DFT results

Task: estimate the r2SCAN+SOC result for the (001) face of Pt8Ta [I4/mmm] (3.9 Å film).
Answer: calculated energy band gap 0.00 eV

Task: estimate the SOGGA result for AgLiSb2O4 [Pm].
Answer: atomic volume 14.8 Å³/atom

Q: What does MS0 give for Al incorporated on the Ni sublattice (AlNi) (14-fold site) in dinickel germanide [P6_3/mmc] (4.17% Al)?
A: The near-Fermi-level density of states (DOS, window half-width ≈ 0.4 eV) is 0.516 states/eV per atom.

Q: What does BEEF-vdW give for a neutral Ga vacancy (Vac(Ga)) (site 2 of 2) in Ga3AuV12 [Pmmm] (32-atom cell)?
A: The near-Fermi-level density of states (DOS, window half-width ≈ 0.4 eV) is 1.330 states/eV per atom.

Task: estimate the PBEsol result for Sb incorporated on the Ge sublattice (SbGe) (site 4 of 7) in Ge13C [I-4m2] (1 in 26).
Answer: substitutional energy 0.88 eV

Task: estimate the PET-OMat-S (machine-learned potential) result for the (110) face of InRuSc [I4mm] (4.7 Å film).
Answer: γ_surf 1.20 J m⁻²

Task: estimate the vdW-DF result for neutral interstitial Sb (Sb(i)) in scandium antimonide [P6_3/mmc] (32-atom cell).
Answer: near-Fermi-level density of states (DOS, window half-width ≈ 0.4 eV) 0.318 states/eV per atom

Q: What does optB86b-vdW give for a slab model of the (010) surface of yttrium orthoaluminate (about 11 Å thick (on the ordered crystal's own axes), with Se for the outermost O)?
A: The electron affinity (EA) is 4.63 eV.

Q: What does LDA give for a slab model of the (101) surface of Al3Nb5 (about 11 Å thick, with Hf for the outermost Nb)?
A: The near-Fermi-level density of states (DOS, window half-width ≈ 0.2 eV) is 0.915 states/eV per atom.

Q: What does PBEsol give for Cu incorporated on the Ni sublattice (CuNi) (next to 1 La, 4 Ni, 3 Sn and 3 Y) in Sn2Ni4YLa [P-6m2] (1 in 16)?
A: The substitutional energy is 0.19 eV.

Task: estimate the SevenNet-l3i5 (machine-learned potential) result for SnPt2Sr2 [C2/c].
Answer: atomic volume 25.7 Å³/atom

Q: What does MACE-MPA-0 (machine-learned potential) give for neutral interstitial Ba (Ba(i)) in barium metaniobate [C2/m] (27-atom cell, from the pure elements) (remark: doubtful)?
A: The E_f is 0.35 eV.

Q: What does r2SCAN+D4 give for the (101) face of GaCu2La2 [P4/mbm] (3.5 Å film)?
A: The γ_surf is 1.14 J m⁻².

Q: What does HISS give for KNa2Sb [Fm-3m]?
A: The calculated minimum direct energy gap is 1.829 eV.
In the lab, it shows a band gap of 1.0 eV.

Task: estimate the PBEsol result for Mg substituting for Pt in VPt3 [Pm-3m] (4.17% Mg).
Answer: near-Fermi-level density of states (DOS, window half-width ≈ 0.4 eV) 0.963 states/eV per atom, spin polarisation of the electronic states near the Fermi level 71.81 % and maximum local spin moment 1.521 μ_B

Q: What does PBEsol give for K2CdSnS4 [I-42m]?
A: The orientationally averaged effective hole mass (harmonic average) is 1.080 mₑ, the Voigt–Reuss–Hill shear modulus is 14.17 GPa, the E_VRH is 35.88 GPa, the c11 is 46.57 GPa and the c12 is 11.33 GPa.

Q: What does PBEsol give for Ni3BaP2 [C2/m]?
A: The atomic volume is 15.9 Å³/atom.

Q: What does r2SCAN give for the (11-20) face of TiSrSb2 [R-3m] (8.2 Å film)?
A: The electron affinity (EA) is 3.56 eV.

Q: What does HSE06 give for the (010) face of Mg3S2Se [Immm] (10.6 Å film)?
A: The valence band maximum below the vacuum level is 5.66 eV.

Q: What does SevenNet-l3i5 (machine-learned potential) give for N incorporated on the C sublattice (NC) (next to 4 Hf and 2 Zr) in ordered Hf0.4Zr0.6C [C2/m] (1 in 15)?
A: The substitutional energy is -2.01 eV.

Q: What does PBEsol give for In incorporated on the Si sublattice (InSi) in CoSi4 [I4/mmm] (1 in 20)?
A: The near-Fermi-level density of states (DOS, window half-width ≈ 0.4 eV) is 0.288 states/eV per atom.

Q: What does PET-MAD-S 1.6 (machine-learned potential) give for CaMg2S3 [P-3m1] (remark: without LO-TO splitting)?
A: The highest Γ-point phonon frequency is 377 cm⁻¹.

Q: What does r2SCAN give for As incorporated on the Bi sublattice (AsBi) in BiCa4Te2Br [I4/mmm] (1 in 5)?
A: The substitutional energy is -1.00 eV.

Task: estimate the PET-OMat-S (machine-learned potential) result for a neutral N vacancy (next to 1 Hf and 5 Ti) in HfTi5N4 [P-1] (30-atom cell, from the pure elements).
Answer: E_f 3.88 eV

Task: estimate the BLYP+D3(BJ) result for the (11-20) surface of InGa2AlP4 [P3m1] (7.8 Å film).
Answer: electron affinity (EA) 3.31 eV

Q: What does vdW-DF3-opt2 give for Si incorporated on the As sublattice (SiAs) in Bi4As2Se3 [P-3m1] (1 in 8) (remark: doubtful)?
A: The substitutional energy is 1.26 eV.

Task: estimate the r2SCAN result for a neutral Zr-on-Hf antisite defect (ZrHf) in TiZr3Hf3N8 [R-3m] (30-atom cell).
Answer: average outward breathing displacement of the defect's nearest neighbours 0.022 Å and largest displacement of a host atom 0.025 Å

Task: estimate the r2SCAN result for the (0001) face of Rh4FeSi2 [R-3m] (19.9 Å film).
Answer: magnetic moment per atom 0.66 μ_B/atom

Q: What does r2SCAN+SOC give for AuTa4C2As [P-6m2]?
A: The near-Fermi-level density of states (DOS, window half-width ≈ 0.2 eV) is 0.306 states/eV per atom.

Task: estimate the LDA (VWN) result for U2SiGeO8 [I-4] (remark: doubtful).
Answer: calculated energy band gap 0.00 eV

Task: estimate the HSE12s result for a 2D slab of Sb3Se4 [R-3m] (1 layer).
Answer: calculated energy band gap 0.00 eV

Task: estimate the r2SCAN result for Ga substituting for In (site 3 of 6) in In6AsSb5 [P1] (1 in 18).
Answer: substitutional energy 0.02 eV